Calculated properties

beta-BeO, +1% uniaxial deformation along [110] by GGA-PBEsol → energy relative to the unstrained cell 0.744 meV/atom, uniaxial stress, positive in tension 3.342 GPa
Mn4TiSc (F-43m), (111) in-plane biaxial strain of -2% by WC → magnetic moment 0.25 μB/atom
SnAg2MgSe4 (I-42m) by PET-OMAD-S (machine-learned potential) → lowest optical phonon at the zone centre (negative if imaginary) 26.64 cm⁻¹, mean lattice thermal conductivity at 300 K 0.696 W/(m K), lattice thermal conductivity across the c axis at 300 K 0.732 W/(m K), lattice thermal conductivity along the c axis at 300 K 0.624 W/(m K), mean lattice thermal conductivity at 300 K with a single isotope of each element 0.699 W/(m K)
RuSi (P2_1/c), same cell size and shape as CoSi by r²SCAN → resistivity at 300 K 17.9 μΩ cm
ordered YAl0.5In0.5O3 (P2_1/c) by MACE-MPA-0+D3(BJ) (machine-learned potential) → formation energy -3.14 eV/atom
ordered YSBr0.5I0.5 (Pmm2) by PET-OMat-S+D3(BJ) (machine-learned potential) → formation energy -2.14 eV/atom
ordered Zn0.25Hg0.75S0.5Te0.5 (R3m) by r²SCAN → lowest optical phonon at the zone centre (negative if imaginary) 18.67 cm⁻¹
Heusler SnCo2Nb by HSE → density of states within about 0.2 eV of the Fermi level 0.260 states/eV per atom, spin polarisation near the Fermi level 89.98 %, largest spin moment on one atom 1.628 μB
MoZnS4 (P2/c) by LDA → calculated band gap 0.00 eV
ZrNb3C2N2 (Pmmm) by GGA-PBEsol → bulk modulus 309 GPa
AlRbSi (P-6m2), same cell size and shape as CsAlSi by GGA-PBEsol (remark: without LO-TO splitting) → highest zone-center phonon 432 cm-1
NiSiO3 (R-3), on the lattice of NiGeO3 by HSEsol → largest spin moment on one atom 1.747 μB
Sn2ScLiO6 (R3), uniaxial ε_[0001] = +2.4%, ε⊥ = 0 by r²SCAN (remark: without LO-TO splitting) → highest zone-center phonon 682 cm-1
Sn3Si4C3 (R3m), (0001) in-plane biaxial strain of +3% by HSE → volume 18.6 Å³/atom
ZnRuY2 (P4/mmm) by revTPSS → calculated band gap 0.00 eV
cubic MoBaO3, +1% uniaxial deformation along [001] by PET-OMat-S (machine-learned potential) → energy relative to the unstrained cell 0.568 meV/atom, uniaxial stress, positive in tension 1.079 GPa
ordered Sr0.5Ca0.5La2InN (I4/mmm), uniaxial ε_[110] = +3.6%, ε⊥ = 0 by GGA-PBEsol (remark: without LO-TO splitting) → highest zone-center phonon 369 cm-1
AlZnCuCa (R3m) by r²SCAN → resistivity times mean free path, ρλ (in the basal plane) 10.97 10⁻¹⁶ Ω m², resistivity times mean free path, ρλ (along c) 23.63 10⁻¹⁶ Ω m²
Ti2TaSn (Cmcm) by HISS → density of states within about 0.2 eV of the Fermi level 0.661 states/eV per atom
SnIn4O8 (C2/m) by B3LYP → calculated smallest direct gap 3.049 eV
Zn5Cd2S5Te2 (R3m) by PET-OMat-S (machine-learned potential) → formation energy -0.62 eV/atom
TiYB4 (Pmmm), superlattice, 1/1 stacking by HSE → calculated band gap 0.00 eV
Rb2TeCl4I2 (I4/mmm), at a pressure of 4.5 GPa by AM05 → mean electronic relative permittivity 5.002, long-wavelength refractive index (mean over directions) 2.237, birefringence (extraordinary less ordinary index) 0.388
ScRhPt2 (P4/mmm) by HISS → calculated band gap 0.00 eV
half-Heusler PtTiGe, (110) in-plane biaxial strain of -3% by optB86b-vdW → energy relative to the unstrained cell 28.81 meV/atom, mean in-plane stress, positive in tension -9.171 GPa
K2NiF6 (Fm-3m) by DD-RSH-CAM → calculated band gap 8.25 eV
ordered Mg0.25Cd0.5Zn0.25O (R3m), +1.8% [0001]/[11-20] shear strain by HSE (remark: without LO-TO splitting) → highest zone-center phonon 615 cm-1
MgBe2SeS2 (Cc), -2.4% uniaxial strain along [001] by CHGNet 0.3.0+D3(BJ) (machine-learned potential) → lowest optical phonon at the zone centre (negative if imaginary) 47.89 cm⁻¹
K4OBrI (I4mm) by GGA-PBEsol → bulk modulus 16 GPa
Ta3Li2NaO6 (Cm) by GAM → calculated smallest direct gap 1.957 eV
Li2CdIn (F-43m), on the lattice of Li2IrIn by GGA-PBEsol → resistivity at 300 K 5.2 μΩ cm
ZnSc2GeO6 (R3) by HISS+SOC → calculated smallest direct gap 6.459 eV